Calculated properties

formula  symmetry  case  theory  remark  result  experiment
monoclinic BiO3V  #14  -  r²SCAN+U  -  E_f -1.9 eV atom⁻¹  -
monoclinic MgO7Sn3  #9  -  HSEsol  -  net spin moment 0.0 μ_B/atom  -
M'-type yttrium tantalate  -  -  r²SCAN  -  bulk modulus B_0 156 GPa  -
monoclinic FeLiO6Sm2  #14  element: O, face: (1 0 1)  r²SCAN+U  -  surface oxygen vacancy formation energy 0.80 eV  -
cubic As16Ga15Tl  #217  -  evGW0  -  theoretical band gap 1.2 eV  -
triclinic CdNa3O5Sb  #2  -  r²SCAN  -  bulk modulus B_0 88 GPa  -
(001) monoclinic As3Cs2Na3SeW surface  #14  -  r²SCAN  -  E_surf 0.3 J/m^2  -
monoclinic Nd8O9Se3  #12  -  r²SCAN  -  volume per atom 19 Å3/atom  -
Pb29TeSe30  P4/m  -  HSEsol  -  volume per atom 28 Å3/atom  -
trigonal Cu2S2TeTi  #164  -  r²SCAN  the magnetic order is undecided  net spin moment 0.1 μ_B/atom  -
SrCaTeSe  P63mc  -  HSE06  -  theoretical band gap 2.4 eV  -
(112) tetragonal Cl4GaNd surface  #141  -  r²SCAN+rVV10  4f levels left out  ionization energy 6.7 eV  -
tetragonal pentatungsten trisilicide  #129  -  r²SCAN  -  D_calc 14.35 g/cm3; energy relative to competing phases 24 meV/atom; cohesive energy per atom 6.88 eV atom⁻¹; N(E_F) 0.31 per eV per atom  W5Si3 (tetragonal, I4/mcm): density 14.523 g/cm³
orthorhombic B8PtTa7  #59  compare: mixture  PBEsol against the same mixture  -  PBEsol decomposition energy ΔE_decomp (compound minus competing-phase mixture) 7 meV/atom  -
Ti3CdB5  P-3m1  -  r²SCAN  -  volume per atom 10 Å3/atom  -
(101) tetragonal Hf3O10Sr4 surface  #139  -  r²SCAN  -  E_surf 1.1 J/m^2  -